{"compound": "trigonal Cr2 Se3", "space_group": "P-31c, trigonal", "method": "DFT-LDA", "remark": "doubtful: the average over energy may be far from the value at the Fermi level itself, and can even change the other way", "spin polarization P close to the Fermi level [%]": 81.00}
{"compound": "rhombohedral Cu6 Zn1", "space_group": "R-3, rhombohedral", "method": "DFT (PBEsol)", "cell volume per atom [Å3/atom]": 11.6}
{"compound": "chalcopyrite CdGeP2", "space_group": "I-42d", "system": "Te substituting for P, 1 in 16", "method": "PBEsol+D3", "remark": "doubtful: it includes the strain energy of another functional's geometry", "energy of substitution [eV]": 1.01}
{"compound": "hexagonal Au1 Ga3 Ge2 La3", "space_group": "P-62m, hexagonal", "system": "(10-10) face, 12.6 Å thick layer", "method": "r2SCAN meta-GGA", "work function Φ [eV]": 2.56}
{"compound": "monoclinic P1 Pt8 Y2", "space_group": "Cm, monoclinic", "system": "neutral N at an interstitial site, 33-atom supercell, elemental reference states", "method": "PET-OMAD-S (machine-learned potential)", "formation energy [eV]": 1.18}
{"compound": "tetragonal Mn1 Ni14 Ta1", "space_group": "P4/mmm, tetragonal", "method": "r2SCAN meta-GGA", "electronic density of states near the Fermi level (within about 0.4 eV) [states/eV per atom]": 0.985, "spin polarization P close to the Fermi level [%]": -57.32, "maximum local spin moment [μB]": 3.638}
{"compound": "Ta4Nb2VC7", "space_group": "R3m", "method": "PET-MAD-S 1.6 (machine-learned potential)", "bulk modulus B [GPa]": 245}
{"compound": "tetragonal Al5 S8 Zn1", "space_group": "I-4m2, tetragonal", "method": "r2SCAN+D4", "electronic density of states near the Fermi level (within about 0.4 eV) [states/eV per atom]": 0.164}
{"compound": "Ni2Rh2Pd", "space_group": "Immm", "method": "r2SCAN meta-GGA", "calculated band gap [eV]": 0.00}
{"compound": "monoclinic Al1 Ga1 Te3", "space_group": "Cc, monoclinic", "system": "(010) face, 18.9 Å thick layer", "method": "DFT-LDA", "calculated band gap [eV]": 0.60}
{"compound": "tetragonal Al3 Co1 Ru2", "space_group": "P4/nmm, tetragonal", "method": "DFT (PBEsol)", "electronic density of states near the Fermi level (within about 0.4 eV) [states/eV per atom]": 0.684, "shear modulus (VRH average) [GPa]": 115.4, "Young's modulus (Voigt–Reuss–Hill average) [GPa]": 292.4, "second-order elastic constant C11 [GPa]": 375.5, "second-order elastic constant C12 [GPa]": 105.2, "second-order elastic constant C13 [GPa]": 145.8}
{"compound": "rhombohedral C2 Si1 Ta1", "space_group": "R3m, rhombohedral", "system": "neutral vacant C site (site 3 of 8), 48-site supercell", "method": "SOGGA", "electronic density of states near the Fermi level (within about 0.4 eV) [states/eV per atom]": 0.316}
{"compound": "Ag9Cu", "space_group": "P4/m", "system": "(110) surface, 13.5 Å film", "method": "DFT-LDA", "remark": "doubtful: it includes the strain energy of another functional's geometry", "specific surface energy [J m-2]": 1.64}
{"compound": "rhombohedral Te2 V1", "space_group": "R3m, rhombohedral", "method": "vdW-DF2", "magnetization M [μB/atom]": 0.30}
{"compound": "chalcopyrite CuAlS2", "space_group": "I-42d, tetragonal", "system": "In replacing Cu, 1 in every 8 substituted", "method": "PET-OMat-S (machine-learned potential)", "energy of substitution [eV]": 1.92}
{"compound": "TiSnPt2S8", "space_group": "P3m1", "system": "neutral Pt vacancy (site 2 of 2), 36-atom cell", "method": "r2SCAN+rVV10", "total magnetic moment per cell [μB]": 2, "maximum local spin moment [μB]": 0.440}
{"compound": "monoclinic ordered In0.3Ga0.5Al0.2P0.6As0.4", "space_group": "C2, monoclinic", "method": "r2SCAN+D3(BJ)", "remark": "doubtful: it includes the strain energy of another functional's geometry", "mixing energy relative to In4AlP3As2 and Ga4AlP3As2 in the I-4m2 structure [meV/atom]": 16.11}
{"compound": "Hg2Zn3Se4Te", "space_group": "Cm", "method": "Stillinger-Weber (force field)", "cell volume per atom [Å3/atom]": 25.9}
{"compound": "BaSr", "space_group": "P-3m1", "system": "(10-10) surface, 7.4 Å film", "method": "WC", "work function Φ [eV]": 2.40}
{"compound": "BaYCuTe3", "space_group": "Cmcm", "system": "As substituting for Te (6-fold site), 1 in 18", "method": "PET-OMAD-S+D3(BJ) (machine-learned potential)", "energy of substitution [eV]": 1.04}
{"compound": "monoclinic Al1 In2 O6 Sc1", "space_group": "C2/m, monoclinic", "system": "N replacing O (3-fold site), 1 in every 24 substituted", "method": "TM", "remark": "doubtful: it includes the strain energy of another functional's geometry", "energy of substitution [eV]": 4.59}
{"compound": "tetragonal Ir1 O4 Rb4", "space_group": "I4/m, tetragonal", "system": "(100) face, 16.3 Å thick layer", "method": "DFT (PBEsol)", "remark": "not the ground state", "magnetization M [μB/atom]": 0.33}
{"compound": "orthorhombic C1 N1 Nb2", "space_group": "Imm2, orthorhombic", "method": "MACE-MPA-0 (machine-learned potential)", "ΔEf [eV/atom]": -0.59}
{"compound": "orthorhombic La4 O1 S1 Se4", "space_group": "Amm2, orthorhombic", "method": "DFT (PBEsol)", "median optical transition energy [eV]": 4.779, "reciprocal of the direction-averaged inverse hole effective mass [mₑ]": 0.600}